{"formula": "freestanding Hf0.5Zr0.5O2 membrane with (001) faces and 6 cation layers, derived from the monoclinic P21/c polymorph", "case": "Hf and Zr in alternate planes, 2×1 cell, bare, doped with 2 Lu for Hf and 1 O vacancy per 53 Å² cell, dopants in the second cation layer at the face with the lower vacuum level before doping", "xc": "PBEsol on r2SCAN+rVV10 geometries", "remark": "the same calculation in r2SCAN+rVV10 missed its lab check", "energy change on moving Lu from the film's middle to the site, negative if favorable [eV per Lu]": -0.131}
{"formula": "a free-standing (100) film of 6 cation layers cut from polar orthorhombic (Pca21) HfO2", "case": "polar axis c, 1×2 cell, bare, doped with 2 Lu for Hf and 1 O vacancy per 51 Å² cell, dopants in the second cation layer", "xc": "r2SCAN on r2SCAN+rVV10 geometries", "remark": "the same calculation in r2SCAN+rVV10 missed its lab check; the doped film is only metastable with the dopants in the middle; includes a rearrangement of a face with the dopants in the middle", "energy change on moving Lu from the film's middle to the site, negative if favorable [eV per Lu]": -0.146}